crystal  symmetry  system  functional  remark  result
cubic CrMnIrSi(110) surface  F4̄3m  8.2 Å film  PBEsol  doubtful  WF 4.83 eV
TiW2Al9  Fmmm  -  HSE06  -  heat of formation -0.27 eV per atom
cubic calcium zirconium hexafluoride(001) surface  -  12.8 Å film  PET-OMAD-S+D3(BJ) (machine-learned potential)  -  surface formation energy 0.36 J/m²
tetragonal Ta₂VFe(110) surface  P4/mmm  4.3 Å film  HSE06  -  calculated energy band gap 0.00 eV
orthorhombic TiPdSi  Pnma  substitutional Bi on the Ti site, 1 in 8  TPSS  doubtful: it includes the strain energy of another functional's geometry  substitutional energy 3.82 eV
cubic MgHg₃Te₄  P4̄3m  substitutional Ag on the Hg site, 1 in 12  SG4  -  substitutional energy 0.57 eV
monoclinic Sc₂BiSbTe₆  Pm  -  r²SCAN+D3(BJ)  -  average layer-to-layer distance 10.23 Å
trigonal Ga₅Al₃N₆As₂  P3m1  substitutional Ge on the As site (next to 4 Ga), 1 in 6  PBEsol  -  density of states within about 0.4 eV of the Fermi energy 0.186 states/eV per atom
cubic Cr₂GaSe₄  Fd3̄m  neutral Se self-interstitial, 28-atom cell, from the pure elements  MS-PBEl  doubtful: it includes the strain energy of another functional's geometry  formation energy E_f 2.70 eV
tetragonal Sr₄PbS₅  I4/mmm  substitutional Sb on the S site (next to 6 Sr), 1 in 25  HSE06  doubtful: it includes the strain energy of another functional's geometry  substitutional energy 4.40 eV
monoclinic MgZnGa₄Se₆Te₂  C2  -  r2SCAN  -  electron effective mass 0.18 m₀
triclinic Y₃RhSi₃  P1̄  substitutional Bi on the Si site (next to 1 Rh, 1 Si and 7 Y), 1 in 12  PBEsol  -  density of states within about 0.4 eV of the Fermi energy 0.573 states/eV per atom
hexagonal Pt₂Zn₄AlSi  P6̄m2  -  PBEsol  -  average volume per atom 15.1 A^3/atom
tetragonal Ca₂ZnGa₄Al₃  P4̄m2  substitutional Sn on the Zn site, 1 in 4  HSE12  -  density of states within about 0.4 eV of the Fermi energy 0.160 states/eV per atom
tetragonal MnCu₄ZnAl₂  P4/mmm  -  PBEsol  -  density of states within about 0.4 eV of the Fermi energy 0.381 states/eV per atom; spin polarisation near the Fermi level -17.29 %; maximum site-projected spin moment 3.116 Bohr magnetons
BaZnP  C2/m  -  PBEsol+D3  -  density of states within about 0.2 eV of the Fermi energy 0.311 states/eV per atom